Simulation summary

Ti-Ga compound Ti3Ga [Pm-3m], (111) face, t_film = 13.7 Å / SG4 / γ_surf 2.15 J m-2
francium thallium chloride (FrTl2Cl3) [I4/mmm], (100) face, t_film = 7.0 Å / DFT-HSE06 / γ_surf 0.17 J m-2
AlCu2Se2Te (110) [Cmc2_1], t_film = 11.9 Å / mBEEF (remark: doubtful: it includes the strain energy of another functional's geometry) / γ_surf 0.36 J m-2
rhodium tungsten oxide (Rh2WO6) [P4_2/mnm], (001) face, t_film = 18.0 Å / rev-vdW-DF2 (remark: doubtful: it includes the strain energy of another functional's geometry) / γ_surf 1.69 J m-2
Al3AsSb2 [I-4m2], (100) surface, 10.6 Å film / DFT-HSE06 / γ_surf 0.66 J m-2
Nb-W compound Nb3W4 [R-3m], (0001) face, t_film = 12.9 Å / DFT-r2SCAN / γ_surf 3.15 J m-2
Ta-Ru-Pt compound Ta2RuPt [C2/m], (001) face, t_film = 9.7 Å / BEEF-vdW (remark: doubtful: it includes the strain energy of another functional's geometry) / γ_surf 2.35 J m-2
CdZn2SSe2 [I-4m2], (100) surface, 8.0 Å film / DFT-r2SCAN / γ_surf 0.40 J m-2
cesium copper gold chloride (Cs2CuAuCl6) [I4/mmm], (100) face, t_film = 10.7 Å / DFT-r2SCAN / γ_surf 0.15 J m-2
Ag-Al compound Ag8Al [I4/mmm], (001) face, t_film = 8.1 Å / EAM (force field) / γ_surf 0.99 J m-2
Ba-Sr-Pd compound Ba6Sr2Pd [Fm-3m], (111) face, t_film = 21.6 Å / DFT-HSE06 (remark: doubtful: it includes the strain energy of another functional's geometry) / γ_surf 0.27 J m-2
tin bismuth selenide (Sn5BiSe6) [C2/m], (010) face, t_film = 6.2 Å / DFT (LDA) (remark: doubtful: it includes the strain energy of another functional's geometry) / γ_surf 0.56 J m-2
ordered Sr0.5Ca1.5Zn (110) [P4mm], t_film = 10.5 Å / DFT-r2SCAN / γ_surf 0.57 J m-2
IrNi [R-3m], (10-10) surface, 6.1 Å film / MACE-MPA-0 (machine-learned potential) / γ_surf 2.33 J m-2
Pt-Cu-Sn compound Pt4CuSn [C2/m], (100) face, t_film = 8.8 Å / DFT-HSE06 (remark: doubtful: it includes the strain energy of another functional's geometry) / γ_surf 1.43 J m-2
Ti3MoC4 [I4/mmm], (100) surface, 4.3 Å film / DFT-r2SCAN / γ_surf 1.75 J m-2
cesium mercury bromide (Cs2HgBr) [Cmcm], (001) face, t_film = 7.7 Å / DFT-PBEsol / γ_surf 0.18 J m-2
B2 AgLa (110), t_film = 10.6 Å / MACE-MPA-0 (machine-learned potential) / γ_surf 0.70 J m-2
Rh-Pt compound RhPt5 [Cmmm], (100) face, t_film = 5.8 Å / HSE12 (remark: doubtful: it includes the strain energy of another functional's geometry) / γ_surf 2.06 J m-2
C2Hf3S2Sc (11-20) [P3m1], t_film = 6.7 Å / MACE-MPA-0 (machine-learned potential) / γ_surf 1.91 J m-2
zirconium iridium phosphide (Zr2IrP) [P2_1/m], (010) face, t_film = 5.7 Å / DFT-HSE06 (remark: doubtful: it includes the strain energy of another functional's geometry) / γ_surf 2.03 J m-2
gold silver antimonide (AuAgSb) [F-43m], (110) face, t_film = 13.6 Å / r2SCAN+SOC / γ_surf 0.53 J m-2
Pd3Au3Ag [P63/m], (10-10) surface, 12.9 Å film / EAM (force field) / γ_surf 1.38 J m-2
strontium oxide (SrO2) [C2/c], (010) face, t_film = 5.7 Å / DFT-PBEsol / γ_surf 1.10 J m-2
manganese cobalt germanide (MnCoGe) [P6_3/mmc], (10-10) face, t_film = 13.9 Å / HISS (remark: doubtful: it includes the strain energy of another functional's geometry) / γ_surf 1.28 J m-2
BCdLiO3 (110) [P-1], t_film = 8.8 Å / GAM (remark: doubtful: it includes the strain energy of another functional's geometry) / γ_surf 0.99 J m-2
uranium rhenium boride (UReB4) [Cmmm], (010) face, t_film = 4.6 Å / DFT-PBEsol / γ_surf 3.08 J m-2
Ba2PdPH [P21/m], (010) surface, 8.8 Å film / PET-OMAD-S (machine-learned potential) / γ_surf 0.60 J m-2
Ag-Cu compound AgCu6 [Immm], (100) face, t_film = 6.6 Å / DFT-HSE06 (remark: doubtful: it includes the strain energy of another functional's geometry) / γ_surf 1.32 J m-2
vanadium aluminum germanide (V8AlGe2) [C2/m], (001) face, t_film = 11.2 Å / DFT-PBEsol / γ_surf 2.64 J m-2
Cs2K2CdP2 [R-3m], (11-20) surface, 14.4 Å film / DFT-r2SCAN / γ_surf 0.27 J m-2
LaCo2 [P6/mmm], (11-20) surface, 5.8 Å film / AM05 (remark: doubtful: it includes the strain energy of another functional's geometry) / γ_surf 1.87 J m-2